First-principles data

We ran PET-MAD-S 1.6 (machine-learned potential) on InAl<sub>2</sub>AsSb<sub>2</sub> (I-4m2) and found that its lowest zone-centre optic mode frequency (negative when imaginary) is 46.33 cm⁻¹.
We ran r2SCAN on ordered Cd<sub>0.5</sub>Hg<sub>0.5</sub>Te (P-4m2) and found that its lowest zone-centre optic mode frequency (negative when imaginary) is 22.76 cm⁻¹.
We ran PET-OMAD-S (machine-learned potential) on ordered Zn<sub>0.25</sub>Hg<sub>0.75</sub>S (Cm) and found that its lowest zone-centre optic mode frequency (negative when imaginary) is 21.47 cm⁻¹.
We ran r2SCAN+rVV10 on ZrSe2 (P-3m1) and found that its lowest zone-centre optic mode frequency (negative when imaginary) is 115.5 cm⁻¹.